Computed values

Formula	Symmetry	Method	Result
CdAlBTe4	I-4	HSEsol	enthalpy of formation -0.3 eV atom⁻¹
La2Y4Se11	Pm, No. 6	DFT (r2SCAN)	theoretical E_gap 0.5 eV
CsTaBr6	R-3, No. 148	DFT-PBE	net magnetization 0.0 μB per atom
Ta3W5C7	P4/mmm, No. 123	DFT (r2SCAN)	ρ 15.44 g/cc; formation energy with respect to competing phases 191 meV per atom; cohesion energy 7.98 eV atom⁻¹; D(EF) 0.35 per eV per atom